Calculated properties

* SrCaSnPbO6 in I-4: SevenNet-l3i5 (machine-learned potential) (remark: doubtful: the cell and its end members may not have kept one structure) E_mix (ref. SrCaSn2O6 and SrCaPb2O6, both I-42m) 10.65 meV/atom